{"compound": "luzonite Ga3AlAs4", "space_group": "P-43m", "system": "H on As's site, an ordered alloy", "method": "DD-RSH-CAM", "remark": "a further charge may be stable", "highest stable charge [e]": 2, "lowest stable charge [e]": -2}
{"compound": "amorphous In-Ga oxide (In:Ga = 1:5)", "system": "H atom (neighbours In at 1.80 Å (which has 4 O), In at 2.33 Å (5 O); nearest O at 2.49 and 2.53 Å) at an O vacancy holding one H (charge 0; as H on metal; the missing O was bonded to 1 In and 2 Ga; nearest metals Ga at 1.7 Å, In at 1.9 Å, Ga at 2.3 Å, Ga at 3.3 Å and In at 3.4 Å)", "method": "HSE06 on r2SCAN geometries", "remark": "a learned potential made the glass; this form is never the stable one in HSE06", "net s spin on the atom (in its PAW sphere) [electrons]": 0.068}
{"compound": "aniline adsorbed on GaAs(100)-(2×2), ending in As dimers with one H each", "system": "adsorbed without dissociation, 0.78/nm²", "method": "rev-vdW-DF2//r2SCAN+rVV10", "remark": "not checked against measurements", "adsorption energy (negative if bound) [eV]": -0.48}
{"compound": "Al(MeCp)Cl2 adsorbed on Al-terminated D023-ZrAl3(110)", "method": "detailed balance with unit sticking on RPBE//rev-vdW-DF2", "remark": "the same calculation in rev-vdW-DF2 missed its lab check on binding energies", "log10 of the desorption rate constant in s⁻¹ (200 °C)": 7.7, "log10 of the desorption rate constant in s⁻¹ (300 °C)": 9.4, "log10 of the desorption rate constant in s⁻¹ (400 °C)": 10.6}
{"compound": "α-cristobalite SiO₂(101) surface with 4.9 NH₂ groups per nm²", "system": "etch step (*O)SiF3 + HF(g) + H2O(g) → *OH + H2O(g) + SiF4(g) (HF breaking the last Si-O back bond, with H2O as the proton's relay; once the site has reacted with 2 HF), cell area 1.63 nm²", "method": "HSE06-D3(BJ)//r2SCAN+rVV10", "remark": "not checked against measurements; the surface is metastable, as it has a lower form", "reaction energy (from the separated reactants to the separated products) [eV]": 0.20, "reaction energy (from the separated reactants to the separated products, at the best site found) [eV]": 0.02, "reaction energy (from the separated reactants to the adsorbed products, before desorption) [eV]": -0.65}
{"compound": "rutile TiO₂", "space_group": "P4₂/mnm", "system": "substitutional Os on the Ti site (OsTi), charge -1, spin 1/2, about C2h symmetry, nucleus: O with 2 Ti at 1.94 to 1.95 Å and 1 Os at 2.00 Å, 2.0 Å from the atom with the most spin, mean of 2 alike", "method": "r2SCAN on HSE06 geometries", "quadrupole coupling eQVzz/h of ¹⁷O [MHz]": -3.03, "net spin on the atom (in its Voronoi cell) [electrons]": 0.048}
{"compound": "unpassivated (110) face of rutile-structured GeO₂", "system": "ordered monolayer of the alcohol C12H26O (R-OH → RO* + H*, R = dodecyl, H* on a surface anion), Γ = 3.74 molecules nm⁻², 2/cell", "method": "optB88-vdW on rev-vdW-DF2 geometries", "remark": "not checked against measurements; sensitive to the slab's thickness; protons moved, so the layer isn't quite the equation's product", "reaction energy per molecule (from the uncoated surface and the gas, negative if favourable) [eV]": -2.84}
{"compound": "amorphous In-Ga-Zn oxide (In:Ga:Zn = 5:1:3)", "system": "O atom (bonded to 4 In; 2.70 Å from the defect) (the lower in coupling of 2 such) at an O vacancy holding one H (charge -1; as H on metal; the missing O was bonded to 4 In; nearest metals In at 1.8 Å, In at 1.9 Å, In at 2.1 Å, In at 2.8 Å and Ga at 3.7 Å)", "method": "HSE06 on r2SCAN geometries", "remark": "such values missed their lab check; a learned potential made the glass; it may ionize in a larger cell; metals trap two of the electrons, and in HSE06 such forms are almost never as stable as charge +1", "quadrupole coupling C_Q of ¹⁷O [MHz]": -3.87}
{"compound": "a layer of atomic H on the Co/Si-terminated CoSi2(110) surface", "system": "9.9 H atoms/nm²", "method": "rev-vdW-DF2", "remark": "this method missed its lab check on pure metals; metastable, as a structure with another adatom moved lies lower", "mean adsorption energy per H atom (H taken from gaseous ½ H2, negative if exothermic) [eV]": -0.30}
{"compound": "zinc-blende CdTe", "space_group": "F-43m", "system": "Ti on Cd's site, in its lowest form at each charge", "method": "HSE06", "remark": "not checked against measurements", "change in formation energy at a hydrostatic volume change of -1.5% (charge +1, Fermi level at the valence band top) [meV]": -1, "change in formation energy at a hydrostatic volume change of +1.5% (charge +1, Fermi level at the valence band top) [meV]": 1, "change in formation energy at -2% biaxial strain in the (001) plane in the most favourable orientation (charge +1, Fermi level at the valence band top) [meV]": 33, "change in formation energy at +2% biaxial strain in the (001) plane in the most favourable orientation (charge +1, Fermi level at the valence band top) [meV]": 79, "change in formation energy at -1% strain under uniaxial stress along [110] in the most favourable orientation (charge +1, Fermi level at the valence band top) [meV]": 35, "change in formation energy at +1% strain under uniaxial stress along [110] in the most favourable orientation (charge +1, Fermi level at the valence band top) [meV]": 21}
{"compound": "InGaZnO4 (R3m) with Ce on 11.1% of the Zn sites (1.4×10²¹ cm⁻³)", "system": "crystal with Ga and Zn in separate layers, periodic array of neutral dopants, at the undoped r2SCAN lattice, site symmetry m", "method": "r2SCAN", "remark": "not checked against measurements; the cell's shape limits the site symmetry", "mean nearest-neighbor distance of Ce [Å]": 2.213, "shortest nearest-neighbor distance of Ce [Å]": 2.173, "longest nearest-neighbor distance of Ce [Å]": 2.228, "displacement of Ce from the lattice site [Å]": 0.09, "mean nearest-neighbor distance of the replaced atom in the undoped host [Å]": 1.987}
{"compound": "CH₃CH(CH₃)NH₂ on η2-CuAl(001), Al/Cu termination, axes chosen so that b < c < a", "method": "r2SCAN+rVV10//rev-vdW-DF2", "remark": "the same calculation in rev-vdW-DF2 missed its lab check on binding energies", "harmonic free energy of adsorption at 10 Pa (200 °C) [eV]": -0.24, "harmonic free energy of adsorption at 10 Pa (300 °C) [eV]": 0.01, "harmonic free energy of adsorption at 10 Pa (400 °C) [eV]": 0.26}
{"compound": "O at an interstitial site in amorphous In-Zn oxide (In:Zn = 1:1 at. ratio)", "system": "at a site where it rests at charge 0 as a peroxide ion, with O bonded to Zn at 1.99 Å, Zn at 2.16 Å, In at 2.21 Å, and O bonded to Zn at 2.12 Å, Zn at 2.19 Å, In at 2.30 Å", "method": "r2SCAN", "remark": "a learned potential made the glass; not checked against measurements, and a related check on crystals missed; one site in one model; includes a lasting rearrangement of the glass", "transition level above valence band (0/-2) [eV]": 0.55}
{"compound": "Ni_W–H_ad complex in free-standing monolayer 2H-WSe₂", "method": "rev-vdW-DF2", "remark": "such values missed their lab check", "transition level above valence band (+1/0) [eV]": 0.12, "transition level below conduction band (+1/0) [eV]": 1.48, "transition level relative to the vacuum level (+1/0) [eV]": -5.19, "transition level above valence band (0/-1) [eV]": 0.98, "transition level below conduction band (0/-1) [eV]": 0.62, "transition level relative to the vacuum level (0/-1) [eV]": -4.33}
{"compound": "single Mo_Ru defect in the first atomic layer of Al/Ru-terminated RuAl(110)", "method": "r2SCAN+rVV10 on rescaled rev-vdW-DF2 geometries", "remark": "the same calculation in rev-vdW-DF2 missed its lab check on pure metals; the slab may have a lower magnetic state", "substitution energy (Mo taken from solid Mo, Ru returned to solid Ru) [eV]": 0.70, "segregation energy (from the like site 4.2 Å deep, negative if this site is favored) [eV]": -0.43}
{"compound": "amorphous phase of In-Ga-Zn-O with 3:1:2 cation stoichiometry", "system": "In atom (bonded to 5 O; to 6 O without the defect; 2.35 Å from the defect) at an O vacancy (charge +2; the missing O was bonded to 4 In; nearest metals In at 2.3 Å, In at 2.4 Å, In at 2.5 Å, In at 2.6 Å and Ga at 3.5 Å)", "method": "LAK on r2SCAN geometries", "remark": "such values missed their lab check, which had only other elements; a learned potential made the glass", "quadrupole coupling C_Q of ¹¹⁵In [MHz]": -134}